At the hybrid DFT (HSE06) level, N on O's site in rutile GeO2 [P42/mnm] (charge +2, spin 1/2, about C1 symmetry, nucleus: Ge with 5 O at 1.83 to 1.91 Å and 1 N at 2.04 Å, 2.04 Å from the atom with the most spin) (remark: this charge is never the stable one) shows a ⁷³Ge NQCC (eQV_zz/h) of 14.7 MHz, a nuclear quadrupole coupling asymmetry η of 0.67, a net spin within the atom's Voronoi cell of -0.004 electrons, a net s-electron spin within the atom's projector augmented-wave sphere of -0.003 electrons and a Np↑ − Np↓ in the atom's PAW sphere of -0.005 electrons.